Computed values

## ZrAgAl [I4mm]
GGA-PBEsol results
formation energy per atom: -0.31 eV/atom

## AgI₃ [R-3m]
PET-MAD-S 1.6 (machine-learned potential) results
formation energy per atom: -0.31 eV/atom

## W₄GaGe [P4/mmm]
r²SCAN results
formation energy per atom: 0.24 eV/atom

## ZrTiW2Si2 [P4mm]
PET-MAD-S 1.6 (machine-learned potential) results
formation energy per atom: -0.52 eV/atom

## SrAg₅ [F-43m]
HSE results
formation energy per atom: -0.15 eV/atom

## CaZn₄SeTe₄ [Imm2]
GGA-PBEsol results
formation energy per atom: -0.59 eV/atom

## ordered Sn₀.₂Ge₀.₇Si₀.₁ [P1]
GGA-PBEsol results
formation energy per atom: 0.03 eV/atom

## CaIrRhO₆ [P312]
HSE results
remark: doubtful
formation energy per atom: -1.18 eV/atom

## Pt₃Pd₃Ag₃In₂Ga [Cmm2]
BEEF-vdW results
formation energy per atom: -0.30 eV/atom

## BeZnSn₂As₄ [I-4]
MACE-MPA-0 (machine-learned potential) results
formation energy per atom: -0.19 eV/atom

## Zn₂PAt [I-42d]
GGA-PBEsol results
formation energy per atom: -0.32 eV/atom

## Lu₂NS [R3m]
r2SCAN+SOC results
formation energy per atom: -2.03 eV/atom

## ordered Ta₁.₅Nb₀.₅W [P4/mmm]
GGA-PBEsol results
formation energy per atom: -0.06 eV/atom

## Ir₃InAl₂ [P4/mmm]
HSE results
formation energy per atom: -0.86 eV/atom

## HfNiGe [P6₃mc]
GGA-PBEsol results
formation energy per atom: -0.79 eV/atom

## La₂Ag₂SiAl [P3m1]
PET-OMat-S (machine-learned potential) results
formation energy per atom: -0.45 eV/atom

## Li2SiSe3 [Imm2]
r²SCAN results
formation energy per atom: -0.98 eV/atom

## La₄As [Pm-3m]
LDA results
formation energy per atom: -0.28 eV/atom

## Sr₆Si₂N [Fm-3m]
BLYP results
remark: doubtful: it includes the strain energy of another functional's geometry
formation energy per atom: -0.53 eV/atom

## Mo₂TiTe₆ [C2/m]
LDA results
remark: doubtful: it includes the strain energy of another functional's geometry
formation energy per atom: -0.34 eV/atom

## BaTiTa₂O₈ [C2/m]
GGA-PBEsol results
formation energy per atom: -2.92 eV/atom

## CaSb2ZrO6 [R3]
MACE-MPA-0 (machine-learned potential) results
formation energy per atom: -2.40 eV/atom

## MgSc₂SnO₆ [R3]
RPA@r2SCAN results
formation energy per atom: -3.09 eV/atom

## AuPdSn [F-43m]
GGA-PBEsol results
formation energy per atom: -0.14 eV/atom